Simulation summary

Task: estimate the rev-vdW-DF2 result for the reaction NH3* + O* → NH2* + OH* on Ru(10-15) (remark: this method missed its lab check).
Answer: E_a relative to separately adsorbed reactants 1.00 eV

Task: estimate the r²SCAN+rVV10//rev-vdW-DF2 result for the reaction Mo(Cp)* + O* → Mo* + cyclo[CH(O)CHCHCHCH]* on Mo(321) (remark: the same calculation in rev-vdW-DF2 missed its lab check; only an estimate, as no saddle converged).
Answer: E_a relative to separately adsorbed reactants 2.61 eV